First-principles data

HfY2O5 [C2/c] by HSE06 → theoretical band gap Eg 6.25 eV
Ba2SiTe4 [P2_1/m] by GW (G0W0@r²SCAN) → theoretical band gap Eg 2.32 eV
Nd4PrN5 [I4] by r2SCAN (remark: 4f levels left out) → theoretical band gap Eg 0.18 eV
PaSm2K2Se6 [C2/m] by HSE06 (remark: 4f levels left out) → theoretical band gap Eg 2.03 eV
SnBSe3 [P1] by HSE06 → theoretical band gap Eg 1.30 eV
ZrNp2Rb2S6 [C2/m] by r²SCAN+rVV10 → theoretical band gap Eg 0.40 eV
HgCaK2Cl6 [R3] by HSE06 → theoretical band gap Eg 4.20 eV
AuIrMg2 [P4/mmm] by r2SCAN → theoretical band gap Eg 0.00 eV